DFT results

Ge + Nb system (two neutral atoms in free space), collision: head-on, energy: CM frame, electronic state: lowest found by scalar-relativistic r²SCAN (remark: not checked against measurements) -> closest-approach distance at 1000 eV 0.616 Å, closest-approach distance at 3000 eV 0.4384 Å
an isolated pair of neutral Sr and Ag atoms, lowest electronic state found, head-on collision, by centre-of-mass energy by scalar-relativistic CCSD(T) (remark: not checked against measurements) -> closest-approach distance at 1000 eV 0.678 Å, closest-approach distance at 3000 eV 0.4778 Å
an isolated pair of neutral As and Y atoms, lowest electronic state found, head-on collision, by centre-of-mass energy by scalar-relativistic PBE0 (remark: not checked against measurements) -> closest-approach distance at 1 eV 1.909 Å, closest-approach distance at 3 eV 1.827 Å, closest-approach distance at 10 eV 1.643 Å, closest-approach distance at 30 eV 1.405 Å, closest-approach distance at 100 eV 1.113 Å, closest-approach distance at 300 eV 0.851 Å
an isolated pair of neutral Se and Re atoms, lowest electronic state found, head-on collision, by centre-of-mass energy by scalar-relativistic ωB97M-V (remark: not checked against measurements; lacks spin-orbit coupling, which matters here) -> closest-approach distance at 1 eV 1.817 Å, closest-approach distance at 3 eV 1.745 Å, closest-approach distance at 10 eV 1.601 Å, closest-approach distance at 30 eV 1.407 Å, closest-approach distance at 100 eV 1.153 Å, closest-approach distance at 300 eV 0.913 Å
Si + Ta system (two neutral atoms in free space), collision: head-on, energy: CM frame, electronic state: lowest found by scalar-relativistic LDA (remark: not checked against measurements) -> closest-approach distance at 300 eV 0.789 Å, closest-approach distance at 1000 eV 0.559 Å, closest-approach distance at 3000 eV 0.3909 Å
C + Ba system (two neutral atoms in free space), collision: head-on, energy: CM frame, electronic state: lowest found by scalar-relativistic MP2 (remark: not checked against measurements) -> closest-approach distance at 1 eV 1.627 Å, closest-approach distance at 3 eV 1.531 Å, closest-approach distance at 10 eV 1.357 Å, closest-approach distance at 30 eV 1.153 Å, closest-approach distance at 100 eV 0.902 Å, closest-approach distance at 300 eV 0.659 Å
F + As system (two neutral atoms in free space), collision: head-on, energy: CM frame, electronic state: lowest found by scalar-relativistic r²SCAN (remark: not checked against measurements) -> closest-approach distance at 1 eV 1.328 Å, closest-approach distance at 3 eV 1.282 Å, closest-approach distance at 10 eV 1.180 Å, closest-approach distance at 30 eV 1.034 Å, closest-approach distance at 100 eV 0.836 Å, closest-approach distance at 300 eV 0.626 Å
Ti + Au system (two neutral atoms in free space), collision: head-on, energy: CM frame, electronic state: lowest found by scalar-relativistic ωB97M-V (remark: not checked against measurements) -> closest-approach distance at 1000 eV 0.641 Å, closest-approach distance at 3000 eV 0.4569 Å
Br + Rb system (two neutral atoms in free space), collision: head-on, energy: CM frame, electronic state: lowest found by scalar-relativistic LDA (remark: not checked against measurements) -> closest-approach distance at 1 eV 2.027 Å, closest-approach distance at 3 eV 1.940 Å, closest-approach distance at 10 eV 1.746 Å, closest-approach distance at 30 eV 1.468 Å, closest-approach distance at 100 eV 1.142 Å, closest-approach distance at 300 eV 0.865 Å
an isolated pair of neutral Al and Sc atoms, lowest electronic state found, head-on collision, by centre-of-mass energy by scalar-relativistic Hartree-Fock (remark: not checked against measurements) -> closest-approach distance at 1 eV 2.193 Å, closest-approach distance at 3 eV 1.933 Å, closest-approach distance at 10 eV 1.572 Å, closest-approach distance at 30 eV 1.241 Å, closest-approach distance at 100 eV 0.939 Å, closest-approach distance at 300 eV 0.651 Å
Be + Zn system (two neutral atoms in free space), collision: head-on, energy: CM frame, electronic state: lowest found by scalar-relativistic PBE0 (remark: not checked against measurements) -> closest-approach distance at 1000 eV 0.2984 Å, closest-approach distance at 3000 eV 0.1813 Å
Zr + Nb system (two neutral atoms in free space), collision: head-on, energy: CM frame, electronic state: lowest found by scalar-relativistic ωB97M-V (remark: not checked against measurements) -> closest-approach distance at 1 eV 1.723 Å, closest-approach distance at 3 eV 1.665 Å, closest-approach distance at 10 eV 1.539 Å, closest-approach distance at 30 eV 1.366 Å, closest-approach distance at 100 eV 1.133 Å, closest-approach distance at 300 eV 0.906 Å